Q: What does RPBE on rescaled r²SCAN geometries give for a free-standing 1.12 nm thick (110) film of W (wolfram) [Im-3m] (5-atomic-layer slab, ordered H adsorption on the top side at a coverage of 7 × 10¹⁴ atoms/cm²) (remark: not checked against measurements)?
A: The adsorption energy per H atom (against ½ H2, negative if bound, without zero-point energy) is -0.63 eV.